{"formula": "Al₄P₂AsSb", "sg": "P3m1, trigonal", "case": "(11-20)-oriented surface, 4.0 Å thick film", "xc": "DFT-HSE06", "CBM depth below vacuum [eV]": 3.52}
{"formula": "SnCa₂S₄", "sg": "Pbam, orthorhombic", "case": "(100)-oriented surface, 14.1 Å thick film", "xc": "DFT-r2SCAN", "CBM depth below vacuum [eV]": 4.79}